Calculated properties

* Ga2O3 in non-crystalline form, reaction Ga-O + HCl → Ga-Cl + H-O of one molecule with one Ga-O bond, state: product, site: one 1.84 Å bond selected for low TS energy, attacked Ga neighbours: 4 O, leaving O neighbours: 3 Ga, angles to the bond at O: 94°, 118°: r2SCAN+rVV10 (remark: a learned potential made the glass; other bonds change too; the molecule splits at another bond first; the attacked bond doesn't fully break) Ga(attacked)–O(leaving) distance 1.95 angstrom, Ga–Cl distance (attacked atom to the molecule's Cl) 2.37 angstrom, distance between the attacking molecule's chlorine and the transferring hydrogen 2.45 angstrom, r(leaving O···transferred H) 1.00 angstrom